GGA-PBEsol run on HgAl4Sb4Te in R3m, rhombohedral finished: electron effective mass m* = 0.07 m₀
HSE run on RuTi2O6 in P312, trigonal, +1.5% biaxial strain in the (0001) plane finished: computed bandgap = 0.00 eV
DFT-LDA run on Sr3Sb2O8 in R-3m, rhombohedral finished: computed bandgap = 2.64 eV
optPBE-vdW run on Zr3RhFe2Al3 in P-62m, hexagonal finished: enthalpy of formation = -0.58 eV atom⁻¹
TPSS run on HfZrB2 in P4/mmm, tetragonal finished: atomic volume = 14.3 Å3/atom
HSE12 run on HfZr3Mo2Si4 in Amm2, +1% biaxial strain in the (001) plane finished: computed bandgap = 0.00 eV
DFT-LDA run on NbNi4Al in F-43m, cubic finished: density of electronic states g(E) within roughly 0.2 eV on either side of the Fermi level = 1.058 states/eV per atom
HSE run on K2AuCuSe2 in C2/m, monoclinic, -0.75% biaxial strain in the (010) plane finished: unit-cell edge length a = 14.90 Å, lattice parameter b = 4.933 Å, c lattice constant = 5.241 Å, D_calc = 4.281 g/cm^3, avg. NN distance rNN = 2.647 Å, shortest K nearest-neighbour distance = 3.286 Å
HLE17 run on C7H4F2Se in P2_1/m, monoclinic (remark: doubtful) finished: electron effective mass m* = 2.35 m₀
PBEsol+SOC run on ScIrCoSi in F-43m, cubic finished: computed bandgap = 0.00 eV
r²SCAN run on In2CO in R-3m, rhombohedral, +0.8% biaxial strain in the (0001) plane finished: atomic volume = 15.0 Å3/atom
GGA-PBEsol run on MgBe3Ge4P8 in C2, monoclinic finished: computed bandgap = 0.85 eV
SevenNet-0 (machine-learned potential) run on La2Pt2In in P4/mbm, tetragonal finished: lowest zone-center optical phonon frequency (negative if imaginary) = 28.07 cm^-1
r²SCAN run on CrPd5Te in P4/mmm finished: net spin moment = 0.00 μ_B/atom
TM run on Co3In2 in P-3m1, trigonal finished: net spin moment = 0.84 μ_B/atom
HSE run on NaAuSe in Cmcm, orthorhombic finished: enthalpy of formation = -0.71 eV atom⁻¹
SevenNet-0+D3(BJ) (machine-learned potential) run on Bi2Si3O9 in P6_3/m, hexagonal finished: enthalpy of formation = -2.36 eV atom⁻¹
r²SCAN run on Ga5P2AsSb2 in R3m, rhombohedral, on the lattice of Al5P2AsSb2 finished: avg. NN distance rNN = 2.462 Å, average Ga-site bond length (4 nearest neighbors) = 2.514 Å
MACE-MPA-0 (machine-learned potential) run on La2RhIn4Pb2 in I4/mmm, tetragonal finished: B0 = 61 GPa
HSE run on Ge6SSe3Te2 in P3m1, trigonal, +2% biaxial strain in the (0001) plane finished: computed bandgap = 0.89 eV
rVV10 run on C6H10S2 in P2_1/c, monoclinic, +1.5% biaxial strain in the (001) plane finished: computed minimum direct band gap = 3.112 eV
GGA-PBEsol run on ScS2 in P2_1/c, monoclinic, on the lattice of YS2 finished: electron effective mass m* = 1.22 m₀
PET-OMAD-S (machine-learned potential) run on TaTiAl6 in Cmme, at 8 GPa finished: atomic volume = 14.6 Å3/atom
rev-vdW-DF2 run on AuCl3 (auric chloride) in P2_1/c, monoclinic, at 4 GPa finished: computed minimum direct band gap = 1.089 eV